{"compound": "first intermediate in the aqueous cleavage of the Si-N bond of SiF3-NH2 (a cluster model of silicon nitride) by acid hydrolysis with H3O⁺", "system": "3 further explicit waters, etchant at 1 mol/L, associative path; at this point: adduct", "method": "ωB97M-V/SMD//B3LYP-D4", "Si-N Wiberg bond order (bond to the leaving group)": 0.75, "IAO atomic charge at the Si centre [e]": 2.01, "q_IAO(leaving N) [e]": -1.01, "Wiberg bond index (WBI) for the new Si-O bond": 0.37}
{"compound": "transition state 1 of the Si(NHSiH₃)₂(NH₂)-NHSiH₃ + OH⁻ reaction in water (Si-N cleavage, silicon nitride cluster model)", "system": "3 further explicit waters, etchant at 1 mol/L, associative path; at this point: Si-O forms", "method": "ωB97M-V/SMD//B3LYP-D4", "Si-N Wiberg bond order (bond to the leaving group)": 0.77, "IAO atomic charge at the Si centre [e]": 1.71, "q_IAO(leaving N) [e]": -1.17, "Wiberg bond index of the forming Si–O bond": 0.15}
{"compound": "third intermediate in the aqueous cleavage of the Si-N bond of Si(NH2)2F-NHSiH3 (a cluster model of silicon nitride) by NH2O⁻", "system": "3 further explicit waters, etchant at 1 mol/L, associative path; at this point: adduct", "method": "ωB97M-V/SMD//B3LYP-D4", "Si-N Wiberg bond order (bond to the leaving group)": 0.61, "IAO atomic charge at the Si centre [e]": 1.75, "q_IAO(leaving N) [e]": -1.20}
{"compound": "fourth transition state in the aqueous cleavage of the Si-N bond of Si(NH2)2(OH)-N(SiH3)2 (a cluster model of silicon nitride) by HF2⁻", "system": "3 further explicit waters, etchant at 1 mol/L, associative path; at this point: Si-N breaks", "method": "ωB97M-V/SMD//B3LYP-D4", "Si-N Wiberg bond order (bond to the leaving group)": 0.21, "IAO atomic charge at the Si centre [e]": 1.81, "q_IAO(leaving N) [e]": -1.15}
{"compound": "the second transition state in the aqueous cleavage of the Si-N bond of Si(NH2)F2-NHSiH3 (a cluster model of silicon nitride) by water (helped by H3PO4)", "system": "3 further explicit waters, etchant at 1 mol/L, associative path; at this point: Si-O forms", "method": "ωB97M-V/SMD//B3LYP-D4", "Si-N Wiberg bond order (bond to the leaving group)": 0.72, "IAO atomic charge at the Si centre [e]": 1.91, "q_IAO(leaving N) [e]": -1.18, "Wiberg bond index of the forming Si–O bond": 0.07}
{"compound": "third intermediate in the aqueous cleavage of the Si-N bond of SiF3-NHSiH3 (a cluster model of silicon nitride) by NH3", "system": "3 further explicit waters, etchant at 1 mol/L, associative path; at this point: adduct", "method": "ωB97M-V/SMD//B3LYP-D4", "Si-N Wiberg bond order (bond to the leaving group)": 0.46, "IAO atomic charge at the Si centre [e]": 1.92, "q_IAO(leaving N) [e]": -0.94, "Wiberg bond index (WBI) for the new Si-O bond": 0.58}
{"compound": "first transition state in the aqueous cleavage of the Si-N bond of Si(OH)3-NH2 (a cluster model of silicon nitride) by HF with H3O⁺", "system": "3 further explicit waters, etchant at 1 mol/L, its parts already together, associative path; at this point: Si-F forms and H transfer", "method": "ωB97M-V/SMD//B3LYP-D4", "Si-N Wiberg bond order (bond to the leaving group)": 0.52, "IAO atomic charge at the Si centre [e]": 1.93, "q_IAO(leaving N) [e]": -0.79, "Wiberg bond index of the forming Si–F bond": 0.13}
{"compound": "the fourth transition state in the aqueous cleavage of the Si-N bond of Si(NH2)3-N(CH3)SiH3 (a cluster model of SiCN) by HF", "system": "3 further explicit waters, etchant at 1 mol/L, associative path; at this point: Si-N breaks", "method": "ωB97M-V/SMD//B3LYP-D4", "Si-N Wiberg bond order (bond to the leaving group)": 0.19, "IAO atomic charge at the Si centre [e]": 1.80, "q_IAO(leaving N) [e]": -0.83}
{"compound": "the second transition state in the aqueous cleavage of the Si-N bond of Si(OSiH3)3-NHSiH3 (a cluster model of silicon oxynitride) by OH⁻", "system": "3 further explicit waters, etchant at 1 mol/L, associative path; at this point: H transfer", "method": "ωB97M-V/SMD//B3LYP-D4", "Si-N Wiberg bond order (bond to the leaving group)": 0.50, "IAO atomic charge at the Si centre [e]": 1.81, "q_IAO(leaving N) [e]": -1.04}
{"compound": "the fifth transition state in the aqueous cleavage of the Si-N bond of Si(NH2)2(OH)-NHSiH3 (a cluster model of silicon nitride) by water (helped by acetic acid)", "system": "3 further explicit waters, etchant at 1 mol/L, associative path; at this point: H transfer", "method": "ωB97M-V/SMD//B3LYP-D4", "Si-N Wiberg bond order (bond to the leaving group)": 0.65, "IAO atomic charge at the Si centre [e]": 1.75, "q_IAO(leaving N) [e]": -1.19}
{"compound": "third transition state in the aqueous cleavage of the Si-N bond of Si(NHSiH3)2(NH2)-NH2 (a cluster model of silicon nitride) by water (helped by H2PO4⁻)", "system": "3 further explicit waters, etchant at 1 mol/L, associative path; at this point: Si-O forms", "method": "ωB97M-V/SMD//B3LYP-D4", "Si-N Wiberg bond order (bond to the leaving group)": 0.47, "IAO atomic charge at the Si centre [e]": 1.72, "q_IAO(leaving N) [e]": -0.76, "Wiberg bond index of the forming Si–O bond": 0.13}
{"compound": "the third transition state in the aqueous cleavage of the Si-N bond of Si(NH2)2(OH)-NHSiH3 (a cluster model of silicon nitride) by water (helped by NH4⁺)", "system": "3 further explicit waters, etchant at 1 mol/L, associative path; at this point: H transfer", "method": "ωB97M-V/SMD//B3LYP-D4", "Si-N Wiberg bond order (bond to the leaving group)": 0.40, "IAO atomic charge at the Si centre [e]": 1.77, "q_IAO(leaving N) [e]": -0.93}